At the DFT-PBEsol level, (La,Ga):Hf<sub>0.5</sub>Zr<sub>0.5</sub>O<sub>2</sub>, tetragonal P42/nmc, 3.12% La plus 3.12% Ga cation-site substitution with compensating vacancies on 1.56% of O sites (zero stress, one Hf<sub>15</sub>Zr<sub>15</sub>LaGaO<sub>63</sub> special quasirandom structure (SQS)) (remark: not checked against measurements; the tetragonal cell is distorted, and is tetragonal only on average; the cell is held, and may deform if free) shows a ⟨ε<sub>∞</sub>⟩ of 5.30.

According to r²SCAN+rVV10, tetragonal (P42/nmc) HfO2 with Gd on 3.12% of the cation sites and F on 1.56% of the anion sites (stress-free, one quasi-random Hf31GdO63F cell) (remark: not checked against measurements; the cell is held, and may deform if free) has a ⟨ε<sub>∞</sub>⟩ of 4.72.

According to DFT (LDA), tetragonal (P42/nmc) HfO<sub>2</sub>:Mg with Mg at a cation-site fraction of 6.25% and compensating V_O at an O-site fraction of 3.12% (film constrained in plane to the (111) net of the polar phase, biaxially strained by +2%, own lowest-energy orientation, alloy modeled by one Hf<sub>30</sub>Mg<sub>2</sub>O<sub>62</sub> SQS) (remark: not checked against measurements; the tetragonal cell is distorted, and is tetragonal only on average) has a ⟨ε<sub>∞</sub>⟩ of 5.00.

At the DFT (LDA) level, monoclinic (P21/c) ZrO2 with Ga on 6.25% of the cation sites and compensating vacancies on 1.56% of the O sites (stress-free, one quasi-random Zr30Ga2O63 cell) (remark: not checked against measurements) shows a ⟨ε<sub>∞</sub>⟩ of 5.22.

According to DFT-HSE06, Ce-doped t-HfO<sub>2</sub> (P42/nmc) at 6.25% of cation sites, with dopants filling successive neighbouring cation planes perpendicular to the polar-phase c axis (variable-cell relaxation to zero stress, Hf<sub>30</sub>Ce<sub>2</sub>O<sub>64</sub> supercell) (remark: not checked against measurements) has a ⟨ε<sub>∞</sub>⟩ of 4.54.

At the DFT-HSE06 level, monoclinic P21/c HfO<sub>2</sub> co-doped with Sc (6.25%) and W (3.12%) on the cation sublattice (zero stress, one Hf<sub>29</sub>Sc<sub>2</sub>WO<sub>64</sub> special quasirandom structure (SQS)) (remark: not checked against measurements) shows a ⟨ε<sub>∞</sub>⟩ of 4.32.

According to DFT-PBEsol, tetragonal (P42/nmc) ZrO<sub>2</sub>:Al with Al at a cation-site fraction of 6.25% and compensating V_O at an O-site fraction of 1.56% (film constrained in plane to the (111) net of the polar phase, biaxially strained by -3%, own lowest-energy orientation, alloy modeled by one Zr<sub>30</sub>Al<sub>2</sub>O<sub>63</sub> SQS) (remark: not checked against measurements; the tetragonal cell is distorted, and is tetragonal only on average) has a ⟨ε<sub>∞</sub>⟩ of 5.35.

At the DFT-HSE06 level, polar orthorhombic (Pca21) Hf0.5Zr0.5O2 with Gd on 12.5% of the cation sites, Ce on 6.25% of the cation sites and compensating vacancies on 3.12% of the O sites (stress-free, one quasi-random Hf13Zr13Gd4Ce2O62 cell) (remark: not checked against measurements; the polar phase is strongly distorted; a more distorted form of the stress-free polar phase is lower) shows a ⟨ε<sub>∞</sub>⟩ of 4.51.

At the DFT-PBEsol level, tetragonal (P42/nmc) HfO2 with Al on 12.5% of the cation sites and compensating vacancies on 3.12% of the O sites, with the dopants clustered on neighbouring sites (variable-cell relaxation to zero stress, Hf<sub>28</sub>Al<sub>4</sub>O<sub>62</sub> supercell) (remark: not checked against measurements; the tetragonal cell is distorted, and is tetragonal only on average) shows a ⟨ε<sub>∞</sub>⟩ of 4.84.

At the DFT (LDA) level, tetragonal (P42/nmc) ZrO<sub>2</sub>:Ca with Ca at a cation-site fraction of 3.12% and compensating V_O at an O-site fraction of 1.56% (film constrained in plane to the (001) net of the polar phase, biaxially strained by +1%, own lowest-energy orientation, alloy modeled by one Zr<sub>31</sub>CaO<sub>63</sub> SQS) (remark: not checked against measurements) shows a ⟨ε<sub>∞</sub>⟩ of 5.45.

According to DFT (LDA), the tetragonal polymorph of Hf<sub>0.5</sub>Zr<sub>0.5</sub>O<sub>2</sub> (P42/nmc) with carbon replacing 3.12% of the host cations (zero stress, one Zr<sub>16</sub>Hf<sub>15</sub>CO<sub>64</sub> special quasirandom structure (SQS)) (remark: not checked against measurements) has a ⟨ε<sub>∞</sub>⟩ of 5.31.

At the r²SCAN+rVV10 level, tetragonal (P42/nmc) ZrO<sub>2</sub>:Cr with Cr at a cation-site fraction of 12.5% and compensating V_O at an O-site fraction of 3.12% (zero stress, one Zr<sub>28</sub>Cr<sub>4</sub>O<sub>62</sub> special quasirandom structure (SQS)) (remark: not checked against measurements; the tetragonal cell is distorted, and is tetragonal only on average) shows a ⟨ε<sub>∞</sub>⟩ of 5.17.

At the DFT-r2SCAN level, monoclinic P21/c Hf<sub>0.5</sub>Zr<sub>0.5</sub>O<sub>2</sub> with 6.25% anion-site N doping and 3.12% of O sites vacant for charge compensation (zero stress, one Hf<sub>16</sub>Zr<sub>16</sub>O<sub>58</sub>N<sub>4</sub> special quasirandom structure (SQS)) (remark: not checked against measurements) shows a ⟨ε<sub>∞</sub>⟩ of 4.83.

At the r²SCAN+rVV10 level, monoclinic P21/c Hf<sub>0.5</sub>Zr<sub>0.5</sub>O<sub>2</sub> with 9.38% anion-site N doping and 4.69% of O sites vacant for charge compensation (zero stress, one Hf<sub>16</sub>Zr<sub>16</sub>O<sub>55</sub>N<sub>6</sub> special quasirandom structure (SQS)) (remark: not checked against measurements) shows a ⟨ε<sub>∞</sub>⟩ of 4.95.

According to DFT-r2SCAN, Hf<sub>0.5</sub>Zr<sub>0.5</sub>O<sub>2</sub> (polar orthorhombic Pca2₁) doped with Sr on 3.12% of the cation sublattice and charge-balanced by vacancies on 1.56% of O sites (zero stress, one Zr<sub>16</sub>Hf<sub>15</sub>SrO<sub>63</sub> special quasirandom structure (SQS)) (remark: not checked against measurements) has a ⟨ε<sub>∞</sub>⟩ of 4.82.

At the DFT-HSE06 level, ZrO<sub>2</sub>:(Nb,N) in the polar Pca2₁ phase, 6.25% cation-site Nb and 3.12% anion-site N (zero stress, one Zr<sub>30</sub>Nb<sub>2</sub>O<sub>62</sub>N<sub>2</sub> special quasirandom structure (SQS)) (remark: not checked against measurements) shows a ⟨ε<sub>∞</sub>⟩ of 4.86.

At the DFT-r2SCAN level, tetragonal (P42/nmc) HfO<sub>2</sub>:Er with Er at a cation-site fraction of 6.25% and compensating V_O at an O-site fraction of 1.56% (film constrained in plane to the (001) net of the polar phase, biaxially strained by -2%, own lowest-energy orientation, alloy modeled by one Hf<sub>30</sub>Er<sub>2</sub>O<sub>63</sub> SQS) (remark: not checked against measurements) shows a ⟨ε<sub>∞</sub>⟩ of 4.71.

At the r²SCAN+rVV10 level, tetragonal (P42/nmc) ZrO2 with Ti on 12.5% of the cation sites (clamped to the polar phase's (111) plane at -2% biaxial strain, in its own lowest orientation, one quasi-random Zr28Ti4O64 cell) (remark: not checked against measurements; the tetragonal cell is distorted, and is tetragonal only on average) shows a ⟨ε<sub>∞</sub>⟩ of 5.22.

According to DFT-r2SCAN, tetragonal (P42/nmc) HfO<sub>2</sub>:Y with Y at a cation-site fraction of 6.25% and compensating V_O at an O-site fraction of 1.56% (film constrained in plane to the (001) net of the polar phase, biaxially strained by -2%, own lowest-energy orientation, alloy modeled by one Hf<sub>30</sub>Y<sub>2</sub>O<sub>63</sub> SQS) (remark: not checked against measurements) has a ⟨ε<sub>∞</sub>⟩ of 4.70.

According to DFT (LDA), In-doped monoclinic HfO<sub>2</sub> (P21/c) with In on 6.25% of cation sites and charge-compensating vacancies on 1.56% of O sites (zero stress, one Hf<sub>30</sub>In<sub>2</sub>O<sub>63</sub> special quasirandom structure (SQS)) (remark: not checked against measurements) has a ⟨ε<sub>∞</sub>⟩ of 4.94.

At the r²SCAN+rVV10 level, monoclinic P21/c HfO<sub>2</sub> co-doped with Sc (3.12%) and Nb (3.12%) on the cation sublattice (zero stress, one Hf<sub>30</sub>ScNbO<sub>64</sub> special quasirandom structure (SQS)) (remark: not checked against measurements) shows a ⟨ε<sub>∞</sub>⟩ of 4.64.

According to DFT (LDA), tetragonal (P42/nmc) HfO<sub>2</sub>:Gd with Gd at a cation-site fraction of 6.25% and compensating V_O at an O-site fraction of 1.56% (film constrained in plane to the (001) net of the polar phase, biaxially strained by 0%, own lowest-energy orientation, alloy modeled by one Hf<sub>30</sub>Gd<sub>2</sub>O<sub>63</sub> SQS) (remark: not checked against measurements; the tetragonal cell is distorted, and is tetragonal only on average) has a ⟨ε<sub>∞</sub>⟩ of 5.09.

At the DFT-r2SCAN level, tetragonal (P42/nmc) HfO2 (clamped to the polar phase's (001) plane at +1% biaxial strain, in its own lowest orientation) (remark: not checked against measurements) shows a ⟨ε<sub>∞</sub>⟩ of 4.70.

At the DFT (LDA) level, tetragonal (P42/nmc) Hf<sub>0.5</sub>Zr<sub>0.5</sub>O<sub>2</sub>:La with La at a cation-site fraction of 6.25% and compensating V_O at an O-site fraction of 1.56% (film constrained in plane to the (111) net of the polar phase, biaxially strained by -3%, own lowest-energy orientation, alloy modeled by one Hf<sub>15</sub>Zr<sub>15</sub>La<sub>2</sub>O<sub>63</sub> SQS) (remark: not checked against measurements; the tetragonal cell is distorted, and is tetragonal only on average) shows a ⟨ε<sub>∞</sub>⟩ of 5.14.